Calculated properties

Q: What does HSE06 give for ordered Pb₂SnMgTe₁.₅S₂.₅ (P1)?
A: The mixing enthalpy with respect to C2/m Pb₂SnMgTe₄ and C2/m Pb₂SnMgS₄ is 41.58 meV/atom.

Q: What does HSE06 give for Ti₃Ir(110) (Fm-3m) (11.0 Å film)?
A: The E_vac − EF is 4.30 eV.

Q: What does HISS give for In₃BiTe₄(100) (I4/mmm) (12.5 Å film)?
A: The E_vac − EF is 4.46 eV.

Task: estimate the LDA result for ordered In₀.₅Al₀.₅As₀.₅Sb₀.₅(110) (Pmn2₁) (11.2 Å film).
Answer: calculated direct gap Eg,dir 0.988 eV

Q: What does AM05 give for La2Zn4Ge2CN (C2/m)?
A: The cell volume per atom is 16.9 A^3/atom.

Q: What does r²SCAN give for a (001) film of MoPt6Ni5 (about 11 Å thick ({110} on the underlying tetragonal axes), with Co for the outermost Ni)?
A: The magnetic moment is 0.52 μB/atom.

Q: What does HSE06 give for Fe₂Co (P-3m1)?
A: The magnetic moment is 2.59 μB/atom.

Q: What does HSE06 give for the point defect Cu_Au in AuGeAs₂ (I-42d) (1 in 8)?
A: The substitution energy is -0.16 eV.

Q: What does N12 give for La3Y3P2S4 (Cm) (remark: doubtful: it includes the strain energy of another functional's geometry)?
A: The mixing enthalpy with respect to C2/m Y₃PS₂ and C2/m La₃PS₂ is 18.14 meV/atom.

Q: What does r2SCAN+rVV10 give for Ni₂CuAl(100) (I4/mmm) (7.4 Å film)?
A: The E_vac − EF is 4.80 eV.

Q: What does r²SCAN give for the neutral point defect Te_S in CdZn₂STe₂ (P3m1) (24-atom cell)?
A: The average outward relaxation of the first-neighbor shell around the defect is 0.201 Å and the greatest distance moved by any host atom is 0.256 Å.

Task: estimate the r²SCAN result for Ti₄MoIr₃(100) (I4/mmm) (4.4 Å film).
Answer: E_vac − EF 4.29 eV

Task: estimate the HSE06 result for the point defect Sc_Al (site 1 of 7) in GaAl₇N₇As (Pm) (1 in 14).
Answer: substitution energy -0.69 eV

Task: estimate the SOGGA result for a neutral Fe-on-Ge antisite in La2Fe2GeSi (P4mm) (24-atom cell) (remark: doubtful: the result may owe much to the strain of another method's geometry).
Answer: electronic density of states near the Fermi level (within about 0.4 eV) 1.229 states/eV per atom, spin polarisation in the vicinity of the Fermi level -30.52 %, total magnetic moment per cell 10.83 μB and maximum spin magnetic moment on a single atom 2.360 μB

Task: estimate the r2SCAN+D3(BJ) result for the point defect O_C (site 3 of 5) in HfZr₃MoC₅ (R3m) (1 in 15).
Answer: electronic density of states near the Fermi level (within about 0.4 eV) 0.239 states/eV per atom

Task: estimate the r²SCAN result for Mo substituting for W in Nb4W2RuCu (R-3m) (1 in 8).
Answer: electronic density of states near the Fermi level (within about 0.4 eV) 0.547 states/eV per atom

Task: estimate the PET-OMAD-S (machine-learned potential) result for the neutral point defect V_Ca in Ca₂AgCu₃Sn₄ (P-4m2) (30-atom cell, from the pure elements).
Answer: formation energy 2.98 eV

Q: What does r²SCAN give for ordered Hf₀.₅Zr₀.₂₅Ti₀.₂₅N (P4/mmm)?
A: The lattice parameter along the a axis is 4.485 Å and the cell parameter along the c axis is 4.485 Å.

Q: What does PET-OMat-S (machine-learned potential) give for Mn₂Ge(001) (I4/mmm) (12.3 Å film)?
A: The surface formation energy is 0.80 J m⁻².

Q: What does sX-LDA give for the (11-20) surface of ZnSiO3 (R3m) (11.0 Å film)?
A: The conduction band minimum below the vacuum level is 3.90 eV.

Q: What does r²SCAN give for NbW₂ (P2₁/m)?
A: The Debye temperature from elastic wave velocities is 361.1 K.

Task: estimate the r²SCAN result for the neutral point defect V_Ba in Ba₂Zn₃In₂ (C2/m) (28-atom cell, from the pure elements).
Answer: formation energy 2.66 eV

Q: What does r²SCAN give for BaNi₂Si(10-10) (R-3m) (11.6 Å film)?
A: The surface formation energy is 1.28 J m⁻².

Task: estimate the HSE12s result for Ca₂NH(001) (Fd-3m) (12.5 Å film) (remark: doubtful: it includes the strain energy of another functional's geometry).
Answer: surface formation energy 0.64 J m⁻²